DFT results

CoPt₂NiSi₄ in Pm (under 1.5 GPa) was studied in r²SCAN, where its maximum first-shell bond length around nickel equals 2.846 Å and its volume strain ε_V equals -0.744 %.
Ru₂PtNi in P2/m (under 6 GPa) was studied in PBE, where its maximum first-shell bond length around nickel equals 2.674 Å and its volume strain ε_V equals -2.122 %.
Within PBE, MnFePdNi₅ in Amm2 (-3% biaxial strain parallel to (001)) is found to have a maximum first-shell bond length around nickel of 2.677 Å and an out-of-plane strain ε_⊥ for the (001) orientation of 3.280 %.
Within PBEsol, Fe₂PtNi₅ in Pmm2 (uniaxially strained by +1% along [001]) is found to have a maximum first-shell bond length around nickel of 2.586 Å and an average transverse strain of -0.360 %.